Simulation summary

formula  system  method  remark  result
splitting of cyclo[CH2CH2CH2CHCHCH] into cyclohexa-1,3-diene and atomic hydrogen on ruthenium (10-11) (all species adsorbed)  chd: 1,3-cyclohexadiene  harmonic transition-state theory on rev-vdW-DF2  this method missed its lab check on barriers  base-10 logarithm of the forward reaction rate constant in s⁻¹ at 200 °C 13.0; base-10 logarithm of the forward reaction rate constant in s⁻¹ at 300 °C 13.1; base-10 logarithm of the forward reaction rate constant in s⁻¹ at 400 °C 13.1; log10 of the reverse reaction rate per site in s⁻¹ at unit coverages and 300 °C 8.0
*CH3CH + *O → *CH3C + *OH on Mo(111)  -  harmonic transition-state theory on optB88-vdW//rev-vdW-DF2  the same calculation in rev-vdW-DF2 missed its lab check on barriers  log₁₀(k_1/s⁻¹), forward step, per site with θ = 1 for each adsorbed reactant, T = 200 °C 4.2; log₁₀(k_1/s⁻¹), forward step, per site with θ = 1 for each adsorbed reactant, T = 300 °C 5.6; log₁₀(k_1/s⁻¹), forward step, per site with θ = 1 for each adsorbed reactant, T = 400 °C 6.6; log10 of the reverse reaction rate per site in s⁻¹ at unit coverages and 300 °C 6.8